First-principles data

Crystal & Space group & Case & Method & Result \\
\hline
Ti₃HfCN₃ & R3m & - & r²SCAN+SOC & D(E) averaged from about 0.4 eV below to about 0.4 eV above EF 0.348 states/eV per atom \\
Nb3Ga2 & P4/mbm & - & PBE & D(E) averaged from about 0.4 eV below to about 0.4 eV above EF 0.424 states/eV per atom \\
W₄Ta₃Mo & Pm & - & PBEsol & D(E) averaged from about 0.4 eV below to about 0.4 eV above EF 0.785 states/eV per atom; enthalpy of mixing ΔH_mix from the Ama2 end members WMo and WTa 4.514 meV per atom \\
Ti₅NbC₃N₃ & Cm & selenium replacing nitrogen (next to 2 Nb and 4 Ti), 16.7% Se & PBEsol & D(E) averaged from about 0.4 eV below to about 0.4 eV above EF 0.340 states/eV per atom \\